Simulation summary

W5GeSi4 (P4/mmm) by DFT (r2SCAN) → volume 14 Å³ per atom
Hf2ZrTiN4 (Pmmm) by r²SCAN+D3(BJ) → volume 11 Å³ per atom